DFT results

At the r2SCAN+U (on a learned potential's structures, which DFT didn't relax again where its forces were small, with any size correction from that potential's own relaxations) level, crednerite MnCuO2 (remark: here with no correction for the supercell's size) shows a 3D O vacancy migration barrier of 2.16 eV.